First-principles data

| Compound | Symmetry | System | Functional | Result |
|---|---|---|---|---|
| K2NiO2 | I4/mmm | neutral K vacancy, under -1% of biaxial strain in the (001) plane, 25-atom cell | GGA-PBEsol | total magnetic moment per cell 11 Bohr magnetons; maximum spin magnetic moment on a single atom 1.282 Bohr magnetons |
| SrMgHf2O6 | I-42m | - | SevenNet-0 (machine-learned potential) | enthalpy of formation -3.19 eV per atom |